FeRuAlP (iron ruthenium aluminum phosphide) [Pmm2], 2/2 SL; r²SCAN (remark: doubtful); net spin moment 0.3 μ_B/atom
Be4IrAl [F-43m]; GGA-PBEsol; extraordinary minus ordinary refractive index 0.000
USb2O6 [C2/m]; r2SCAN+D3(BJ); mean Sb–neighbor distance (4 nearest neighbors) 2.085 angstrom
MgRu2CoC (magnesium ruthenium cobalt carbide) [P4/mmm]; r²SCAN; atomic volume 12 Å3/atom
ordered Zn0.5Cd0.5S [P4/nmm], 2/2 SL; r²SCAN; atomic volume 18 Å3/atom
SrAuAs (strontium gold arsenide) [P63/mmc]; optPBE-vdW; calculated bandgap 0.0 eV
Ta2Mo2CoIrRh2 [Pmmm], 2 + 2 superlattice; r2SCAN+rVV10; average DOS within approximately ±0.4 eV of the Fermi level 0.782 states/eV per atom
YInN (yttrium indium nitride) [P3m1], 2/2 SL; mTASK; calculated bandgap 0.0 eV
Zr8NiPtAlGa [P4], 2/2 SL; r²SCAN; formation enthalpy -0.5 eV/atom
cubic SrNbO3; vdW-DF-cx; average DOS within approximately ±0.4 eV of the Fermi level 0.240 states/eV per atom
Sc4InGaS2 (scandium indium gallium sulfide) [P-3m1], 2/2 SL; r²SCAN; formation enthalpy -1.3 eV/atom
Ni3Pt intermetallic [I4/mmm]; HSE; calculated bandgap 0.0 eV
CuBS2 [I-42d]; GW (G0W0@r2SCAN); onset energy of strong light absorption (abs. coeff. 10/μm) 3.666 eV; spectral reflectance at 589 nm 23.64 %; refractive index n (λ = 589 nm) 2.893; optical constant k at λ = 589 nm 0.000; refractive index n (λ = 193 nm) 2.056; optical constant k at λ = 193 nm 1.405
ScTiCuAl3 intermetallic [P-6m2], 2/2 SL; MACE-MPA-0 (machine-learned potential); atomic volume 16 Å3/atom
LaScAg2Cd2P4 [P3m1], 1/1 SL; GGA-PBEsol; electron effective mass 0.41 m_0
NbCu2 intermetallic [Fd-3m]; HSE; average DOS within approximately ±0.4 eV of the Fermi level 0.531 states/eV per atom; spin polarization ratio near the Fermi energy -29.44 %; maximum local spin moment 1.072 μ_B
NbWFe2Co8 intermetallic [P-4m2], 1/1 SL; PET-OMat-S (machine-learned potential); atomic volume 12 Å3/atom
WRu3Al2 [Cmmm]; vdW-DF; average DOS within approximately ±0.4 eV of the Fermi level 0.285 states/eV per atom
FrCdAs (francium cadmium arsenide) [P-6m2]; r²SCAN; crystal density 6.251 g/cm^3; average nearest-neighbor distance ⟨dNN⟩ 3.096 angstrom; cell length a 4.582 angstrom; c 5.995 angstrom; mean Cd–neighbor distance (3 nearest neighbors) 2.645 angstrom
Sr2FeCuO4 [C2/m], 2 + 2 superlattice; r²SCAN (remark: not the ground state); maximum local spin moment 2.592 μ_B
Ti2Ru3BiSb (titanium ruthenium bismuth antimonide) [R3m], 2/2 SL; MVS; orientationally averaged effective hole mass (harmonic average) 0.585 m_0
Fe2Pt2NiAuCu2 [P-4m2], 1/1 SL; r²SCAN; formation enthalpy -0.2 eV/atom
L12 TiIr3; r²SCAN; crystal density 18.16 g/cm^3; average nearest-neighbor distance ⟨dNN⟩ 2.723 angstrom; cell length a 3.851 angstrom; mean Ir–neighbor distance (12 nearest neighbors) 2.723 angstrom; vs experiment: a = 3.85 Å (AuCu3 type)
LiCuAl2S4 (lithium copper aluminum sulfide) [I-4]; GGA-PBEsol; orientationally averaged effective hole mass (harmonic average) 1.075 m_0
Ni5CuIn2 intermetallic [R-3m]; r2SCAN+rVV10; atomic volume 13 Å3/atom
WCo [Pmma]; r²SCAN; average DOS within approximately ±0.4 eV of the Fermi level 0.865 states/eV per atom
SrAuSi (strontium gold silicide) [P-6m2]; HSE (remark: doubtful: it includes the strain energy of another functional's geometry); formation enthalpy -0.6 eV/atom
CaMgSbI, 2D form; HSE06+D3; calculated smallest valence-to-conduction band gap at the same k-point 2.743 eV
TiMoCu [P4/nmm]; rev-vdW-DF2; calculated bandgap 0.0 eV
Mo3Rh [Pm-3n]; r²SCAN; formation enthalpy 0.0 eV/atom
LaScPd2In2 [P-3m1]; rMS-RPBEl; average DOS within approximately ±0.4 eV of the Fermi level 0.663 states/eV per atom
6R-TaS2 [R3m]; r2SCAN+D3(BJ); average DOS within approximately ±0.4 eV of the Fermi level 0.505 states/eV per atom